DFT results

According to PET-OMat-S (machine-learned potential), a sheet of ZrTe2I2 (on the lattice of ThTe2I2) has a lowest zone-center optical phonon frequency (negative if imaginary) of 28.46 cm⁻¹. According to PET-OMAD-S (machine-learned potential), PdSe2 in Pa-3 (-1.6% uniaxial strain along [110]) has a strain energy per atom of 0.808 meV per atom and a uniaxial tensile stress (negative in compression) of -0.891 GPa. According to PBE, cubic Cu6FeGeS8 in F-43m has a density of electronic states g(E) within roughly 0.4 eV on either side of the Fermi level of 0.511 states/eV per atom, a spin polarisation in the vicinity of the Fermi level of 8.40 % and a largest atomic spin magnetic moment of 2.596 μB. According to PBEsol, hexagonal SrPtSb in P-6m2 (-0.75% biaxial strain in the (0001) plane) (remark: without LO-TO splitting) has an ω_max(Γ) of 200 cm⁻¹. At the PBEsol level, rhombohedral Y2Sc3In2N7 in R3m shows a mean atomic volume of 12.5 A^3/atom. According to PBE, rhombohedral In4PAs2Sb in R3m (remark: doubtful: it includes the strain energy of another functional's geometry) has a ΔHf of -0.17 eV/atom. Experiment gives unstrained Cs2LiYCl6 (Fm-3m) a density of 3.31 g/cm³. According to r2SCAN, CLYC (Cs2LiYCl6) (-1% uniaxial strain along [110]) has a mass per unit volume of 3.318 g/cc, a mean nearest-neighbour (NN) spacing of 2.820 Å, a smallest first-neighbour distance of yttrium of 2.631 Å, a maximum first-shell Y–neighbour separation r_max of 2.635 Å and an average transverse strain of 0.267 %. At the PBEsol level, GaAl2N3 in P-3m1 (+3.6% biaxial strain in the (10-10) plane) shows a mean atomic volume of 9.2 A^3/atom.